{"compound": "RhNbTa4", "space_group": "Cmmm, #65", "method": "r²SCAN", "ΔHf [eV/atom]": -0.24}
{"compound": "AlVMoO7", "space_group": "Pnma", "method": "r²SCAN", "avg. Bader vol. (Al) [Å³]": 3.1, "avg. Bader vol. (V) [Å³]": 7.3, "avg. Bader vol. (Mo) [Å³]": 10.9, "avg. Bader vol. (O) [Å³]": 16.3}
{"compound": "Ga2Fr2As2O", "space_group": "C2/m, #12", "method": "r2SCAN+rVV10", "electron effective mass m* [m0]": 0.29}
{"compound": "AlPd2Sr", "space_group": "R-3m, #166", "method": "r²SCAN", "Vzz at the Sr nucleus [×10²¹ V/m²]": -8.08, "asymmetry parameter of the electric field gradient at Sr": 0.00, "magnitude of CQ(Sr) [MHz]": 59.6, "highest nuclear quadrupole resonance frequency of strontium [MHz]": 9.93, "Vzz at the Pd nucleus [×10²¹ V/m²]": 6.69, "asymmetry parameter of the electric field gradient at Pd": 0.00}
{"compound": "Hf5Rh2In4", "space_group": "Pbam", "method": "r²SCAN", "electronic density of states N(EF) with SO coupling [per eV per atom]": 0.24}
{"compound": "ZrLi2Na2O4", "space_group": "C2/m, #12", "method": "r²SCAN", "distance between the nearest lithium and oxygen atoms [Å]": 1.92, "distance between the nearest zirconium and oxygen atoms [Å]": 2.08, "distance between the nearest sodium and oxygen atoms [Å]": 2.34}
{"compound": "Sn2NiBa", "space_group": "R-3m, #166", "method": "r²SCAN", "remark": "metallic, and in good metals electrons carry most of the heat", "electronic part of the thermal conductivity at room temperature derived from the electrical resistivity via the W–F law [W/mK]": 35, "B/G ratio": 1.81, "speed of sound (longitudinal) [km/s]": 3.83, "transverse acoustic velocity [km/s]": 2.16, "average speed of sound [km/s]": 2.41, "Debye temperature θD [K]": 238, "minimum lattice thermal conductivity [W/mK]": 0.50}
{"compound": "LuNaTe2", "space_group": "R-3m, #166", "method": "r2SCAN+rVV10", "in-plane electron effective mass m*ab [m0]": 0.38, "me*[001] [m0]": 0.70}